DFT results

formula, symmetry, system, functional, remark, result
RuSrBa₂O₆, Fm3̄m, -, optB88-vdW, -, volume 16 Å³ per atom
Zr4Co, Ibam, -, r2SCAN, -, density of states within about 0.2 eV of the Fermi level 1.171 states/eV per atom
CdPrCsSe₃, Cmcm, (001) plane strained biaxially by -2%, PBEsol, -, "density of states within about 0.4 eV of the Fermi level 0.937 states/eV per atom; spin polarisation near the Fermi level 99.99 %; largest spin moment on one atom 2.030 μB; mean in-plane stress, positive in tension -1.139 GPa"
AlSeCl, Pmmn, pressurized to 1 GPa, r2SCAN+D3(BJ), -, volume 21 Å³ per atom
Mg4S2SeTe, P-4m2, -, revTPSS, -, hole mass (harmonic mean over directions) 0.666 m_e
CSe₂, P4₂/mnm, pressurized to 3 GPa, HSE06+D3, -, calculated band gap 2.2 eV
C₄H₅BrClN₃, P1̄, pressurized to 1 GPa, r2SCAN+rVV10, doubtful, electron effective mass 3.75 electron masses
Pt₆Hf₂C, Fm3̄m, -, PBEsol, -, density of states within about 0.2 eV of the Fermi level 0.697 states/eV per atom